Relaxed structures from a DFT study of interstitial F at the Frank partial of vacancy type in Si (Fd-3m)

They can include metastable forms and reference structures, such as a clean host or a free molecule. Learned potentials proposed many of the starting structures, and made any amorphous part.

The defect in the dipole's cell (FSi616, net moment 1 μB), relaxed in r2SCAN:
617
Lattice="21.269 -20.057 -2.2998 19.0102 20.057 1.6686 0 0 15.3992" pbc="T T T"
Si 31.856 -7.073 -0.559
Si 34.036 -6.076 -0.582
Si 34.057 -3.686 -0.604
Si 29.542 -3.268 -0.574
Si 36.281 -2.791 -0.618
Si 22.994 -13.389 -0.36
Si 23.022 -11.039 -0.365
Si 29.713 -10.609 -0.449
Si 25.249 -10.177 -0.395
Si 25.276 -7.824 -0.395
Si 20.739 -7.294 -0.358
Si 27.463 -6.845 -0.435
Si 20.734 -4.986 -0.355
Si 27.474 -4.485 -0.414
Si 22.936 -4.212 -0.367
Si 18.603 -1.133 -0.371
Si 18.441 -17.275 -0.332
Si 20.713 -16.523 -0.343
Si 20.739 -14.173 -0.337
Si 16.186 -13.311 -0.297
Si 16.2 -10.948 -0.291
Si 18.482 -10.334 -0.327
Si 18.499 -8.016 -0.336
Si 14.021 -6.867 -0.291
Si 14.039 -4.535 -0.328
Si 16.345 -4.163 -0.345
Si 22.778 -1.929 -0.303
Si 11.759 -9.691 -0.186
Si 11.731 -7.307 -0.159
Si 24.892 -1.11 -0.242
Si 7.355 -6.04 -0.079
Si 24.889 1.159 -0.148
Si 7.39 -3.625 -0.041
Si 9.661 -2.878 -0.046
Si 2.82 -0.38 0.045
Si 27.178 1.385 -0.007
Si 7.313 0.441 0.131
Si 9.549 -0.345 0.242
Si 30.751 0.334 1.031
Si 32.981 -0.439 1.197
Si 30.739 -3.941 1.336
Si 32.91 -2.885 1.302
Si 13.183 -1.361 1.274
Si 39.711 -0.38 1.311
Si 37.469 0.396 1.29
Si 30.729 -6.357 1.38
Si 15.461 -1.135 1.429
Si 30.62 2.926 1.357
Si 32.887 3.673 1.377
Si 32.919 6.095 1.417
Si 26.369 -13.261 1.538
Si 26.396 -10.887 1.525
Si 28.579 -9.894 1.486
Si 28.613 -7.509 1.48
Si 24.121 -7.142 1.537
Si 26.304 -3.87 1.53
Si 15.44 1.129 1.524
Si 28.533 7.43 1.537
Si 28.511 9.797 1.544
Si 21.862 -17.287 1.58
Si 24.12 -16.489 1.571
Si 17.316 -14.121 1.619
Si 24.14 -14.127 1.562
Si 19.594 -13.421 1.592
Si 19.621 -11.082 1.593
Si 21.875 -10.316 1.565
Si 15.108 -10.087 1.642
Si 21.895 -7.984 1.563
Si 15.107 -7.742 1.627
Si 17.397 -7.237 1.591
Si 17.42 -4.939 1.579
Si 24.117 -4.814 1.553
Si 19.639 -4.223 1.572
Si 12.966 -3.647 1.595
Si 19.62 -1.918 1.56
Si 21.765 -1.148 1.617
Si 17.548 1.95 1.597
Si 26.247 4.578 1.649
Si 26.259 6.916 1.618
Si 24.078 10.987 1.619
Si 24.092 13.349 1.627
Si 12.833 -10.633 1.718
Si 26.083 -1.575 1.696
Si 21.724 1.153 1.666
Si 17.363 4.228 1.676
Si 23.947 4.19 1.659
Si 12.777 4.417 1.738
Si 19.562 5.007 1.666
Si 19.548 7.313 1.674
Si 14.993 7.803 1.713
Si 21.786 8.043 1.655
Si 15.023 10.162 1.715
Si 21.798 10.361 1.65
Si 17.25 11.041 1.685
Si 17.278 13.394 1.682
Si 19.533 14.187 1.663
Si 19.562 16.538 1.67
Si 21.835 17.293 1.662
Si 8.408 -6.974 1.834
Si 10.656 -6.356 1.791
Si 10.662 -3.94 1.837
Si 23.872 1.915 1.758
Si 12.803 6.794 1.752
Si 10.565 10.585 1.766
Si 3.975 -3.548 1.912
Si 6.245 -2.794 1.901
Si 3.994 2.801 1.945
Si 10.695 3.144 1.931
Si 6.23 3.658 1.935
Si 6.239 6.05 1.91
Si 8.419 7.047 1.877
Si 6.195 -0.384 2.031
Si 27.7 0.133 1.994
Si 3.958 0.409 1.982
Si 10.57 0.681 2.224
Si 29.733 -0.676 2.918
Si 12.612 -0.113 3.142
Si 34.085 0.403 3.148
Si 34.045 -3.659 3.236
Si 29.592 -3.152 3.233
Si 36.279 -2.791 3.228
Si 36.32 -0.395 3.196
Si 31.867 -7.076 3.301
Si 34.037 -6.057 3.263
Si 34.028 2.821 3.279
Si 36.298 3.571 3.266
Si 29.62 3.977 3.339
Si 29.716 -10.608 3.404
Si 27.479 -6.803 3.413
Si 27.508 -4.424 3.427
Si 16.459 -1.898 3.373
Si 14.233 1.584 3.445
Si 29.621 6.407 3.396
Si 31.864 7.035 3.359
Si 18.436 -17.276 3.516
Si 20.71 -16.523 3.507
Si 20.739 -14.172 3.512
Si 22.996 -13.384 3.49
Si 23.026 -11.032 3.485
Si 18.478 -10.339 3.522
Si 25.256 -10.163 3.454
Si 18.495 -8.021 3.513
Si 25.288 -7.804 3.454
Si 20.734 -7.298 3.492
Si 20.725 -4.991 3.496
Si 14.036 -4.54 3.52
Si 16.342 -4.166 3.503
Si 22.925 -4.217 3.486
Si 22.76 -1.937 3.55
Si 18.602 -1.135 3.474
Si 18.556 1.165 3.523
Si 25.171 7.781 3.547
Si 25.168 10.126 3.536
Si 27.436 10.702 3.481
Si 16.181 -13.319 3.552
Si 16.196 -10.956 3.558
Si 14.017 -6.874 3.557
Si 24.87 -1.118 3.616
Si 20.699 1.936 3.58
Si 27.318 3.676 3.571
Si 13.979 3.866 3.636
Si 20.654 4.242 3.587
Si 16.168 4.818 3.612
Si 22.87 4.964 3.584
Si 16.161 7.144 3.629
Si 22.885 7.263 3.577
Si 18.386 7.995 3.604
Si 18.402 10.328 3.605
Si 13.883 10.874 3.648
Si 20.654 11.101 3.58
Si 13.91 13.248 3.639
Si 20.68 13.44 3.583
Si 16.133 14.133 3.611
Si 22.956 14.146 3.56
Si 16.156 16.498 3.605
Si 18.414 17.299 3.599
Si 11.756 -9.704 3.66
Si 11.727 -7.317 3.689
Si 24.845 1.149 3.713
Si 11.668 7.485 3.69
Si 11.703 9.872 3.686
Si 7.352 -6.033 3.77
Si 7.389 -3.621 3.809
Si 9.661 -2.878 3.803
Si 9.561 6.317 3.8
Si 2.822 -0.38 3.897
Si 0.576 0.393 3.874
Si 27.123 1.381 3.867
Si 7.367 2.875 3.864
Si 9.55 3.889 3.85
Si 7.314 0.441 3.981
Si 9.55 -0.345 4.092
Si 30.736 0.356 4.917
Si 32.969 -0.43 5.046
Si 13.187 -1.362 5.123
Si 37.454 0.395 5.135
Si 30.721 -6.331 5.218
Si 30.732 -3.895 5.167
Si 32.911 -2.871 5.159
Si 39.702 -0.379 5.157
Si 30.616 2.904 5.225
Si 32.883 3.656 5.221
Si 28.578 -9.887 5.332
Si 28.614 -7.498 5.326
Si 15.465 -1.136 5.279
Si 32.917 6.078 5.263
Si 28.55 7.359 5.346
Si 21.86 -17.286 5.429
Si 24.119 -16.488 5.42
Si 24.14 -14.126 5.411
Si 19.593 -13.421 5.441
Si 26.369 -13.259 5.386
Si 19.621 -11.082 5.441
Si 26.396 -10.883 5.374
Si 21.875 -10.316 5.414
Si 21.895 -7.983 5.411
Si 17.394 -7.239 5.441
Si 24.122 -7.14 5.385
Si 17.415 -4.942 5.429
Si 24.121 -4.813 5.399
Si 19.633 -4.226 5.422
Si 26.311 -3.865 5.374
Si 12.967 -3.647 5.443
Si 19.609 -1.92 5.41
Si 15.443 1.129 5.374
Si 17.553 1.948 5.448
Si 28.519 9.751 5.374
Si 17.315 -14.122 5.468
Si 15.105 -10.089 5.491
Si 15.104 -7.745 5.476
Si 21.75 -1.149 5.468
Si 21.698 1.151 5.518
Si 17.363 4.226 5.526
Si 23.947 4.187 5.506
Si 26.251 4.572 5.495
Si 19.562 5.005 5.517
Si 26.262 6.907 5.464
Si 19.548 7.312 5.524
Si 21.785 8.041 5.505
Si 21.797 10.36 5.5
Si 17.251 11.04 5.536
Si 24.077 10.986 5.468
Si 24.092 13.348 5.477
Si 17.28 13.393 5.533
Si 19.534 14.187 5.513
Si 19.563 16.537 5.521
Si 21.836 17.294 5.513
Si 12.832 -10.638 5.565
Si 10.656 -6.357 5.637
Si 26.069 -1.576 5.551
Si 23.839 1.915 5.613
Si 12.779 4.414 5.586
Si 12.805 6.79 5.6
Si 14.994 7.8 5.563
Si 15.026 10.158 5.566
Si 10.569 10.58 5.621
Si 8.409 -6.978 5.672
Si 10.662 -3.94 5.686
Si 8.42 7.047 5.728
Si 3.975 -3.548 5.762
Si 6.245 -2.794 5.751
Si 3.96 0.409 5.832
Si 3.995 2.801 5.796
Si 10.696 3.142 5.781
Si 6.231 3.658 5.786
Si 6.24 6.051 5.76
Si 6.197 -0.384 5.881
Si 27.686 0.127 5.851
Si 10.571 0.679 6.074
Si 29.718 -0.679 6.787
Si 36.314 -0.395 7.047
Si 12.613 -0.115 6.991
Si 34.075 0.402 7.003
Si 31.868 -7.08 7.131
Si 34.037 -6.058 7.11
Si 34.045 -3.659 7.087
Si 29.59 -3.155 7.088
Si 36.278 -2.791 7.08
Si 34.025 2.819 7.13
Si 36.295 3.57 7.116
Si 29.715 -10.609 7.248
Si 16.461 -1.896 7.226
Si 29.618 3.972 7.201
Si 29.619 6.401 7.246
Si 31.862 7.029 7.203
Si 22.996 -13.384 7.339
Si 23.027 -11.032 7.333
Si 25.256 -10.163 7.304
Si 25.288 -7.804 7.302
Si 20.733 -7.298 7.34
Si 27.479 -6.803 7.263
Si 20.725 -4.992 7.343
Si 27.506 -4.425 7.275
Si 22.924 -4.219 7.331
Si 18.604 -1.134 7.329
Si 14.234 1.584 7.295
Si 27.438 10.695 7.306
Si 18.436 -17.274 7.366
Si 20.71 -16.521 7.356
Si 20.74 -14.171 7.361
Si 16.181 -13.316 7.401
Si 16.196 -10.953 7.407
Si 18.478 -10.338 7.371
Si 18.494 -8.02 7.362
Si 14.019 -6.87 7.406
Si 14.037 -4.537 7.369
Si 16.343 -4.164 7.354
Si 22.747 -1.939 7.397
Si 18.554 1.165 7.38
Si 20.697 1.936 7.441
Si 27.314 3.675 7.422
Si 20.656 4.242 7.438
Si 22.873 4.962 7.433
Si 22.887 7.261 7.425
Si 25.174 7.777 7.394
Si 25.17 10.123 7.383
Si 20.655 11.1 7.43
Si 20.68 13.439 7.433
Si 22.956 14.146 7.409
Si 18.411 17.3 7.447
Si 11.757 -9.697 7.505
Si 11.729 -7.311 7.537
Si 24.852 -1.119 7.465
Si 13.979 3.866 7.487
Si 16.168 4.816 7.462
Si 16.162 7.142 7.48
Si 11.671 7.478 7.539
Si 18.386 7.994 7.455
Si 11.71 9.863 7.534
Si 18.402 10.327 7.456
Si 13.884 10.878 7.494
Si 13.91 13.256 7.484
Si 16.135 14.135 7.461
Si 16.154 16.499 7.454
Si 7.355 -6.041 7.616
Si 24.825 1.149 7.559
Si 9.563 6.314 7.65
Si 7.391 -3.626 7.657
Si 9.662 -2.879 7.653
Si 2.82 -0.38 7.744
Si 0.573 0.394 7.72
Si 27.099 1.384 7.708
Si 7.368 2.874 7.713
Si 9.551 3.887 7.7
Si 7.315 0.44 7.831
Si 9.55 -0.346 7.942
Si 30.718 0.333 8.785
Si 32.96 -0.439 8.9
Si 30.745 -3.948 8.998
Si 32.907 -2.881 9.012
Si 13.185 -1.362 8.974
Si 39.706 -0.379 9.005
Si 37.461 0.398 8.979
Si 30.731 -6.363 9.056
Si 15.463 -1.135 9.13
Si 30.611 2.913 9.098
Si 32.879 3.661 9.071
Si 32.915 6.085 9.113
Si 26.369 -13.262 9.235
Si 26.395 -10.888 9.222
Si 28.577 -9.896 9.179
Si 28.614 -7.512 9.171
Si 24.121 -7.142 9.234
Si 24.116 -4.814 9.245
Si 26.303 -3.87 9.22
Si 15.44 1.129 9.226
Si 28.537 7.408 9.169
Si 28.512 9.782 9.211
Si 21.86 -17.287 9.278
Si 24.119 -16.49 9.269
Si 17.316 -14.115 9.318
Si 24.139 -14.128 9.261
Si 19.594 -13.419 9.291
Si 19.622 -11.08 9.29
Si 21.876 -10.316 9.262
Si 15.114 -10.075 9.339
Si 21.895 -7.983 9.259
Si 15.11 -7.734 9.325
Si 17.4 -7.232 9.29
Si 17.421 -4.936 9.279
Si 19.64 -4.222 9.273
Si 12.967 -3.647 9.293
Si 19.616 -1.916 9.264
Si 21.76 -1.147 9.326
Si 17.549 1.949 9.301
Si 26.254 4.571 9.349
Si 26.262 6.91 9.314
Si 21.799 10.36 9.349
Si 24.079 10.986 9.316
Si 24.093 13.348 9.325
Si 12.839 -10.616 9.413
Si 26.049 -1.581 9.397
Si 21.712 1.153 9.376
Si 17.364 4.226 9.377
Si 23.951 4.187 9.359
Si 12.778 4.415 9.438
Si 19.563 5.006 9.367
Si 19.549 7.312 9.374
Si 14.994 7.801 9.412
Si 21.787 8.041 9.354
Si 15.024 10.161 9.414
Si 17.25 11.041 9.386
Si 17.279 13.394 9.383
Si 19.533 14.187 9.363
Si 19.561 16.538 9.37
Si 21.834 17.294 9.362
Si 8.41 -6.978 9.525
Si 10.657 -6.357 9.488
Si 10.663 -3.94 9.536
Si 23.856 1.914 9.477
Si 12.805 6.791 9.453
Si 10.57 10.578 9.459
Si 3.975 -3.549 9.611
Si 6.246 -2.797 9.6
Si 3.994 2.8 9.644
Si 10.696 3.142 9.631
Si 6.23 3.658 9.634
Si 6.24 6.05 9.608
Si 8.42 7.046 9.574
Si 6.196 -0.386 9.73
Si 27.664 0.122 9.675
Si 3.958 0.408 9.68
Si 10.57 0.679 9.924
Si 29.656 -0.866 10.528
Si 12.611 -0.115 10.842
Si 34.093 0.411 10.833
Si 34.049 -3.674 10.929
Si 29.552 -3.268 10.896
Si 36.277 -2.788 10.929
Si 36.327 -0.391 10.892
Si 31.855 -7.07 10.997
Si 34.033 -6.066 10.96
Si 34.023 2.833 10.981
Si 36.297 3.574 10.968
Si 29.596 4.125 11
Si 31.869 7.058 11.048
Si 29.713 -10.609 11.101
Si 27.462 -6.847 11.109
Si 27.479 -4.489 11.114
Si 16.46 -1.895 11.076
Si 14.231 1.583 11.147
Si 29.605 6.504 11.071
Si 18.437 -17.275 11.216
Si 20.71 -16.524 11.206
Si 20.738 -14.174 11.211
Si 22.993 -13.39 11.189
Si 23.021 -11.04 11.183
Si 18.491 -10.324 11.221
Si 25.248 -10.179 11.153
Si 18.504 -8.008 11.212
Si 25.275 -7.826 11.15
Si 20.742 -7.29 11.19
Si 20.734 -4.984 11.194
Si 14.039 -4.536 11.22
Si 16.345 -4.163 11.204
Si 22.934 -4.212 11.184
Si 18.603 -1.133 11.18
Si 18.555 1.166 11.23
Si 25.175 7.783 11.243
Si 25.17 10.127 11.233
Si 27.439 10.697 11.161
Si 16.203 -13.282 11.253
Si 16.211 -10.927 11.258
Si 14.021 -6.868 11.257
Si 22.766 -1.931 11.257
Si 24.876 -1.113 11.332
Si 20.698 1.937 11.292
Si 27.323 3.686 11.281
Si 13.979 3.866 11.338
Si 20.657 4.243 11.288
Si 16.167 4.818 11.312
Si 22.873 4.965 11.282
Si 16.162 7.144 11.329
Si 22.888 7.263 11.276
Si 18.387 7.995 11.304
Si 18.403 10.328 11.305
Si 13.882 10.878 11.343
Si 20.656 11.1 11.28
Si 13.907 13.253 11.333
Si 20.681 13.439 11.283
Si 16.132 14.134 11.311
Si 22.957 14.145 11.259
Si 16.153 16.499 11.305
Si 18.411 17.3 11.297
Si 11.76 -9.693 11.359
Si 11.731 -7.308 11.388
Si 24.878 1.155 11.415
Si 11.667 7.486 11.389
Si 11.702 9.874 11.385
Si 7.355 -6.04 11.468
Si 7.391 -3.626 11.508
Si 9.661 -2.879 11.503
Si 9.55 3.889 11.549
Si 9.561 6.317 11.499
Si 2.82 -0.38 11.593
Si 0.573 0.393 11.57
Si 27.165 1.379 11.562
Si 7.367 2.874 11.562
Si 7.313 0.44 11.68
Si 9.549 -0.345 11.791
Si 30.85 -0.656 12.527
Si 13.185 -1.362 12.824
Si 33.12 -0.489 12.766
Si 37.46 0.397 12.834
Si 30.703 -6.341 12.921
Si 30.713 -3.9 12.866
Si 32.931 -2.912 12.863
Si 39.706 -0.379 12.856
Si 32.937 3.739 12.934
Si 28.571 -9.901 13.032
Si 28.607 -7.521 13.025
Si 15.463 -1.135 12.98
Si 30.608 3.416 12.992
Si 32.939 6.148 12.966
Si 28.541 7.409 13.049
Si 21.86 -17.288 13.128
Si 24.118 -16.492 13.119
Si 24.138 -14.131 13.111
Si 19.598 -13.417 13.142
Si 26.366 -13.266 13.086
Si 19.624 -11.078 13.142
Si 26.391 -10.894 13.073
Si 21.878 -10.315 13.114
Si 21.897 -7.982 13.111
Si 17.404 -7.229 13.141
Si 24.124 -7.143 13.085
Si 17.424 -4.933 13.13
Si 24.126 -4.814 13.097
Si 19.643 -4.219 13.123
Si 26.319 -3.877 13.071
Si 12.967 -3.647 13.144
Si 19.617 -1.915 13.114
Si 15.44 1.129 13.077
F 30.303 1.801 13.052
Si 28.515 9.784 13.073
Si 17.32 -14.112 13.169
Si 15.119 -10.069 13.193
Si 15.114 -7.729 13.178
Si 26.112 -1.58 13.244
Si 21.759 -1.145 13.175
Si 21.722 1.156 13.222
Si 17.548 1.95 13.151
Si 17.363 4.228 13.226
Si 23.95 4.192 13.208
Si 26.251 4.586 13.197
Si 19.562 5.007 13.216
Si 26.262 6.921 13.165
Si 19.549 7.313 13.224
Si 21.787 8.042 13.204
Si 21.799 10.361 13.199
Si 17.25 11.041 13.235
Si 24.079 10.987 13.167
Si 24.093 13.348 13.176
Si 17.278 13.394 13.233
Si 19.533 14.187 13.212
Si 19.562 16.538 13.219
Si 21.835 17.293 13.211
Si 12.845 -10.606 13.269
Si 10.657 -6.356 13.339
Si 23.868 1.919 13.316
Si 12.777 4.417 13.287
Si 12.803 6.794 13.301
Si 14.993 7.802 13.262
Si 15.023 10.161 13.263
Si 10.563 10.586 13.317
Si 8.41 -6.977 13.378
Si 10.663 -3.94 13.386
Si 8.418 7.047 13.425
Si 3.975 -3.549 13.461
Si 6.245 -2.796 13.45
Si 27.761 0.11 13.527
Si 3.958 0.408 13.53
Si 3.994 2.8 13.494
Si 10.695 3.144 13.481
Si 6.23 3.658 13.484
Si 6.239 6.05 13.458
Si 6.196 -0.385 13.58
Si 10.568 0.68 13.773
Si 29.701 -0.857 14.528
Si 12.609 -0.114 14.691
Si 34.115 0.425 14.727
Si 36.338 -0.394 14.754
Si 34.037 2.843 14.841
Si 36.307 3.579 14.818
Si 16.46 -1.895 14.926
Si 31.875 7.071 14.917
Si 14.229 1.585 14.995
Si 29.594 4.187 14.991
Si 29.605 6.547 14.997
Si 27.438 10.698 15.02
Si 18.559 1.167 15.077
Si 20.703 1.938 15.136
Si 27.319 3.699 15.123
Si 20.657 4.243 15.137
Si 22.872 4.966 15.133
Si 22.888 7.264 15.126
Si 25.173 7.784 15.097
Si 25.17 10.129 15.085
Si 20.655 11.101 15.13
Si 20.68 13.44 15.133
Si 22.957 14.146 15.109
Si 18.412 17.3 15.147
Si 13.978 3.868 15.187
Si 16.167 4.819 15.161
Si 16.161 7.145 15.179
Si 11.667 7.485 15.239
Si 18.386 7.996 15.154
Si 11.703 9.873 15.234
Si 18.402 10.328 15.155
Si 13.882 10.878 15.194
Si 13.907 13.254 15.184
Si 16.132 14.135 15.16
Si 16.154 16.5 15.154
Si 9.56 6.318 15.349
Si 0.574 0.392 15.421
Si 7.366 2.875 15.413
Si 9.549 3.889 15.399
